Q: What does DFT (r2SCAN) give for an Au<sub>Ge</sub> center in alpha-quartz GeO<sub>2</sub> (remark: this charge state isn't settled)?
A: The distance from the Au atom to its nearest neighbour, O (charge +2) is 1.90 Å, the displacement of the Au atom from the lattice site (charge +2) is 1.05 Å, the distance from the Au atom to its nearest neighbour, O (charge +1) is 1.97 Å and the displacement of the Au atom from the lattice site (charge +1) is 1.43 Å.